DFT results

Compound	Space group	System	Functional	Remark	Result
CaMgTi2O6	R3	Cu substituting for Mg, 1 in 4	HLE17	-	theoretical widest gap in the density of states around E_F 2.388 eV; theoretical HOMO-LUMO gap 0.000 eV
Al8 Co1 Hf2	#123	neutral vacancy on the Al sublattice (VAl) (site 3 of 3), 33-atom cell, from the pure elements	optB86b-vdW	doubtful: it includes the strain energy of another functional's geometry	ΔE_f 1.83 eV
Hf5 N6 Nb1	#187	neutral H interstitial (H(i)), 48-atom cell	HSE06	-	electronic DOS in a window of about ±0.4 eV centered on the Fermi energy 0.183 states/eV per atom
Ir1 Ru1 Sc2	-	(110)-oriented film, about 9 Å thick, with Co for the outermost Ir	PBEsol	-	workfunction 4.02 eV
Ca2Ni3ZnSi4	P-4m2	neutral Si vacancy (site 3 of 3), 30-atom cell	LDA	-	electronic DOS in a window of about ±0.4 eV centered on the Fermi energy 0.476 states/eV per atom
In3 P1 Si3 Te8	#1	middle pair	rMS-RPBEl	doubtful: the moment doesn't fit the electron count, so bands are partly filled on this k-mesh	net spin magnetic moment per cell 0.738 μ_B; maximum local spin moment 0.050 μ_B
C7 Nb2 Ta4 V1	#160	-	r2SCAN+SOC	doubtful: it includes the strain energy of another functional's geometry	E_form -0.68 eV per atom
VAl12	Im-3	Hg substituting for Al, 1 in 24	AM05	-	electronic DOS in a window of about ±0.4 eV centered on the Fermi energy 0.547 states/eV per atom